A C atom (bonded to 3 H and O; one of 4 alike) of intact adsorbed Hf(OMe)4 on TiN(111), with a full layer of O in the places of the next N, and H on one O in three (coverage 1.08 per nm²) was studied in r²SCAN ΔSCF on r²SCAN+rVV10 geometries (remark: not checked against measurements; an idealized termination), where its initial-state part of the C 1s shift (relative to C bonded to 3 H and O in gaseous Hf(OMe)4, after adding the adsorbate-free surface's work function) equals 0.35 eV.